Simulation summary

We ran PBEsol ΔSCF on r²SCAN+rVV10 geometries on a C atom (in a molecule with no bond to the surface; bonded to H, 2 C and Ru; one of 5 alike) of intact adsorbed (2,4-dimethylpentadienyl)(ethylcyclopentadienyl)ruthenium on amorphous SiO2 with 4.1 OH per nm² (coverage 0.69 per nm²) (remark: its lab check passed, but had no case like this; one small patch, and a learned potential made the glass; the surface is metastable, as it has a lower form) and found that its C 1s binding energy (referenced to the vacuum level of the adsorbate-free surface, calibrated to one measured line) is 289.97 eV.

When a C atom (in C6H14NSi; bonded to 3 H and C; one of 4 alike) of reacted SiH3(NiPr2) (split into C6H14NSi (on O and Ru) and 3 × H (on Ru)) on (2×2)-O_hcp/Ru(0001) at θ_O = 0.25 (at a coverage of 0.99/nm²) is calculated with PBEsol ΔSCF on r²SCAN+rVV10 geometries (remark: its lab check passed, but had no case like this; other products may be lower; the hole is probably overscreened in this small cell), the Fermi-referenced C 1s XPS binding energy calibrated to a single measured peak is 284.47 eV.

We ran PBEsol ΔSCF on r²SCAN+rVV10 geometries on a C atom (bonded to 2 H and 2 C; C-C 1.52 to 1.53 Å) of intact adsorbed BuPO3H2 on hydroxylated monoclinic HfO2(-111), with 2.3 terminal OH and 2.3 bridging OH per nm² (coverage 0.76 per nm²) (remark: its lab check passed, but had no case like this; at best metastable, as a reacted form is lower) and found that its C 1s binding energy (referenced to the vacuum level of the adsorbate-free surface, calibrated to one measured line) is 289.63 eV.

When a C atom (in C9H24HfN3; bonded to 2 H, N and C; one of 3 alike) of the adsorbed product of the step N-H* + Hf(NEtMe)4 → N-Hf(NEtMe)3* + HNEtMe on β-Si3N4(0001) with 6.0 NH2 and 6.0 NH per nm² (coverage 0.67 per nm²) is calculated with HSE06 ΔSCF on r²SCAN+rVV10 geometries (remark: its lab check passed, but had no case like this; the product may have lower forms), the C 1s binding energy (referenced to the vacuum level of the adsorbate-free surface, calibrated to one measured line) is 289.46 eV.